| crystal | space group | system | method | remark | result |
|---|---|---|---|---|---|
| ordered Hf₀.₇₅Ti₀.₂₅S₀.₅Se₁.₅ | P3m1 | - | r²SCAN+D3(BJ) | - | lattice parameter a 3.670 Å; c lattice constant 24.27 Å; crystal density 6.577 g/cm3; mean nearest-neighbor separation 2.593 Å |
| Mo₃Au | Pm3̄n | - | AM05 | - | ΔHf 0.13 eV atom⁻¹ |
| TeO₂ (tellurium(IV) oxide) | C2/c | - | r²SCAN+D3(BJ) | - | hole eff. mass (directional harmonic avg.) 0.986 m_e |
| Co3SiTe4 | I-42m | - | PET-OMat-S (machine-learned potential) | - | bulk elastic modulus 22 GPa |
| NbZrSTe₃ | P3m1 | - | RPA@r²SCAN | - | ΔHf -0.85 eV atom⁻¹ |
| SrPbMgH₆ | P3m1 | - | TM | - | median energy of optical excitations 4.480 eV |
| W3GaC2 | P63/mmc | at 16 GPa | AM05 | - | atomic volume 11.5 Å3/atom |
| TlInCl₆ | C2 | (001) plane strained biaxially by -3.6% | HSE06+D3 | doubtful | hole eff. mass (directional harmonic avg.) 3.127 m_e |